Computed values

As2 H3 K3 Na3 P1 in No. 146 | PET-MAD-S 1.6 (machine-learned potential) | E_f -0.42 eV per atom
Mo4 Ni3 in No. 191, Cu-on-Ni substitution, dopant: Cu, 16.7% | DFT (LDA) | density of states within about 0.4 eV of the Fermi energy 1.111 states/eV per atom
Al3 Cu2 Ni1 Zr3 (10-10) surface in No. 189, 22.5 Å thick film | DFT-PBEsol | surface energy per unit area 2.21 J m⁻²
As1 Rh1 Ti1, slab cut parallel to the (110) plane, slab thickness of about 8 Å, surface indexed in the ordered cell | DFT (r2SCAN) | E_vac − E_VBM 4.14 eV
Pb1 Se4 Sn3 in No. 65, neutral Pb on the Sn site (site 1 of 2), 32-atom supercell, referenced to the pure elements | DFT (LDA) (remark: doubtful: it includes the strain energy of another functional's geometry) | E_f -0.26 eV
chalcopyrite CuInSe2, Ni-on-Cu substitution, dopant: Ni, 10% | r2SCAN+rVV10 (remark: doubtful: the moment doesn't fit the electron count, so bands are partly filled on this k-mesh) | net spin magnetic moment per cell 1.25 μB | maximum spin magnetic moment on a single atom 0.916 μB
Fe3Ir in Fm-3m, neutral Fe-on-Ir antisite, 32-atom cell, Ir-rich | r2SCAN+rVV10 | E_f 0.61 eV
Al1 Hf1 Pt1 Rh1 in No. 119, Ga-on-Al substitution, sublattice concentration 1/8 | PET-OMat-S (machine-learned potential) | substitution energy E_sub 0.41 eV